Simulation summary

Thallium impurity on a silicon site at a pure-edge Lomer dislocation in Si (silicon) [Fd-3m, no. 227] (Burgers vector 1/2⟨110⟩, line along ⟨110⟩, glide plane (001), core structure: 5/7 ring, one defect per 15.4 Å of line) was studied in r²SCAN (remark: the crystal between the cell's cores is strongly sheared), where its distance between thallium and its closest atom in the bulk, charge -1 equals 2.53 Å and its q_Löwdin(Tl), bulk, defect charge -1 equals -0.22 e.